Calculated properties

1. In4/H-Si(111), with one H on every top Si atom, lowest form found, unreacted with the surface: r2SCAN+rVV10 (remark: this method missed its lab check; a larger cell may hold a lower, longer shape; rests on an intact structure that is metastable against reacting with the surface) island binding energy per atom with respect to well-separated adatoms (> 0 if bound) 0.74 eV, energy required to detach a single atom from the cluster onto the bare surface as an isolated adatom 1.51 eV, cluster binding energy per atom with respect to atoms in vacuum (> 0 if bound) 1.50 eV, energy cost of dividing into two surface-bound clusters with 2 and 2 atoms 1.85 eV
2. clean (100) surface of TiN, reaction Mo(MeCp)(CO)2(NO) → Mo(MeCp)(CO)2(NO)* (between the inhibitors; Mo(MeCp)(CO)2(NO) = dicarbonyl(methylcyclopentadienyl)(nitrosyl)molybdenum) at a full inhibitor layer of acetylacetone (enol) (bound by Hacac → C5H7O2* + ½ H2; 3.4 per nm²), less one molecule per cell,, 1.78 nm² cell: optB88-vdW//r2SCAN+rVV10 (remark: not checked against measurements; the top may be a constrained point on the way into the layer) E$_{TS}$ relative to the separated reactants 0.00 eV, ΔE‡ (from the adsorbed state) 0.71 eV
3. alpha-quartz SiO2 (P3221), S migration by the vacancy mechanism, path: the lowest for long-range travel along one line, on O's site, paired with a vacancy of O, charge 0: r²SCAN (remark: a rival form or path lies close; not checked against measurements) lowest principal component of the activation elastic dipole tensor, transition state minus the orientation average of the ground state (positive if the crystal expands) -12.1 eV, middle principal value of the elastic dipole difference between the transition state and the orientational average of the ground state, positive for expansion 5.3 eV, largest principal value of the saddle-point elastic dipole tensor relative to the orientationally averaged ground-state dipole tensor (positive for lattice expansion) 7.4 eV
4. surface reaction CH$_3$C(CH$_2$)CH$_3$* + O* ⟶ CH$_3$C(CH$_2$)CH$_2$* + OH* on the Mo(111) slab: harmonic transition-state theory on optB88-vdW//rev-vdW-DF2 (remark: the same calculation in rev-vdW-DF2 missed its lab check on barriers) base-10 logarithm of the per-site forward rate constant in s⁻¹ at 200 °C and unit coverages 5.5, base-10 logarithm of the per-site forward rate constant in s⁻¹ at 300 °C and unit coverages 6.8, base-10 logarithm of the per-site forward rate constant in s⁻¹ at 400 °C and unit coverages 7.6, log10 of the backward rate constant in site⁻¹ s⁻¹ at 300 °C and unit coverages 7.9
5. Al2Ti (Cmmm), Ti on Al's site paired with one Al vacancy, with the a axis shorter than b: r2SCAN + transition-state theory with r2SCAN vibrations (remark: this method missed its lab check on diffusion in compounds; uses lower magnetic states in which it wasn't relaxed) base-10 logarithm of the a-axis defect diffusivity in cm²/s at 300 °C -13.7
6. ZB ZnO containing 4.17% strontium (cation basis), stress-free, one quasi-random Zn46Sr2O48 cell: r²SCAN (remark: not checked against measurements) energy difference from the wurtzite phase, E − E$_{wurtzite}$ 20.6 meV per formula unit
7. CuAl2 (I4/mcm), Zn on Al's site: optB86b-vdW on r2SCAN geometries (remark: not checked against measurements) heat of solution of zinc (references: bulk Zn and bulk Al) 0.35 eV
8. Cu(111) (clean surface), Cl atom (in Cl3MoO; bonded to Mo) of reacted MoOCl4 (split into Cl3MoO (on Cu) and Cl (on Cu)), coverage 1.14 per nm²: r2SCAN on r2SCAN+rVV10 geometries (remark: other products may be lower) Bader effective charge of chlorine in the ground state -0.51 e
9. CHCHO* dissociation to C$_2$H$_2$* + O* at the (10-11) surface of ruthenium: RPBE//rev-vdW-DF2 barrier height from the adsorbed reactant to the transition state 0.62 eV
10. *AlI$_3$ → *AlI$_2$ + *I on the Al/Sc-terminated Al$_3$Sc(111) facet: r2SCAN+rVV10//rev-vdW-DF2 (remark: this method puts whole depositions too far uphill) reaction energy E$_{rxn}$, non-interacting separate adsorbates -0.09 eV
11. [VF$_2$(H$_2$O)$_4$]⁺/⁰ couple in water: LC-ωPBE-D3(BJ)/SMD//B3LYP-D4 with no outer waters and a literature proton hydration energy (remark: the same calculation in ωB97M-V/SMD missed its lab check; the method's mean absolute error on like measurements is 0.44 V) standard reduction potential E° versus the standard hydrogen electrode -0.78 V
12. InGaZnO4 (R3m) with Al on 11.1% of the In sites (1.4×10²¹ cm⁻³), crystal with Ga and Zn in separate layers, periodic array of neutral dopants, at the undoped r2SCAN lattice, no spin-orbit coupling: HSE06 on r2SCAN geometries (remark: not checked against measurements) number of itinerant carriers in the host bands per dopant 0.00, calculated undoped host band gap 2.995 eV, calculated eigenvalue gap between occupied and empty bands of the doped system on the k-mesh used 2.989 eV
13. HCOOH adsorbed on Rh(111): r2SCAN+rVV10//rev-vdW-DF2 (remark: the same calculation in rev-vdW-DF2 missed its lab check; some starts fell apart, so it may be short-lived; the slab's lower magnetic state isn't used) adsorption energy E$_{ads}$ (negative = bound) -0.93 eV, formation energy E$_f$ with respect to gaseous H$_2$O, CH$_4$ and H$_2$ 1.32 eV
14. a-HfO$_2$ and a-SiO$_2$ between two TiN(001) electrodes (+1.7 O/nm²), Ti atom (bonded to 6 N at 2.09 to 2.13 Å; 4.2 Å into the electrode from the electrode's outer plane against the amorphous SiO2) in a stack: r2SCAN ΔSCF (remark: atoms' shifts narrowly missed their lab check; one small model of the interface) Ti 2p3/2 CEBE (zero at E$_F$, scale calibrated to one measured line) 455.13 eV, Ti 2p BE shift vs. the electrode-interior average 0.00 eV
15. H-terminated Si$_{0.75}$Ge$_{0.25}$(001)-(2×1) at the in-plane lattice parameter of Si (−1.0% strain), reaction H* + H* → H2(g) (recombinative desorption) at the two atoms of one dimer (Ge-H and Ge-H), 2.36 nm² cell: transition-state theory on r2SCAN+rVV10 (remark: this method missed its lab check on barriers; one random arrangement of the alloy) log10 k (k in s⁻¹) at 400 °C -2.8, log10 k (k in s⁻¹) at 600 °C 1.0, log10 k (k in s⁻¹) at 800 °C 3.4, log10 k (k in s⁻¹) at 1000 °C 5.0
16. a-InZnO (In:Zn = 1:3), In atom (bonded to 6 O; 3.64 Å from the defect) at an O vacancy (charge 0; the missing O was bonded to 4 Zn; nearest metals Zn at 1.5 Å, Zn at 1.9 Å, Zn at 2.2 Å, Zn at 2.3 Å and Zn at 3.3 Å): r²SCAN (remark: not checked against measurements; a learned potential made the glass; includes a lasting rearrangement of the glass; with the core hole its sign may differ) initial-state In 1s core-level binding energy shift relative to the In average in the defect-free film -0.13 eV, initial-state ΔBE(In 1s) vs. the same atom without the defect 0.06 eV